DFT results

compound; space group; case; theory; result
tetragonal Ba₅Sr₂O₅(O₂)₂(001) surface; I4/mmm; -; r2SCAN meta-GGA; H₂O adsorption energy -0.42 eV
orthorhombic BaAl₂Te₄(010) surface; Cccm; -; r2SCAN+rVV10; γ_surf 0.43 J m-2
chalcopyrite BeSiAs₂; -; start: r²SCAN; G0W0@r2SCAN; "minimum direct gap from r²SCAN-based G₀W₀ 1.96 eV; difference between the direct and fundamental band gaps (G0W0 from r2SCAN) 0.04 eV"
orthorhombic Cs₂ZnTiTe₄; Fddd; -; r2SCAN meta-GGA; magnetization M 0.00 μ_B/atom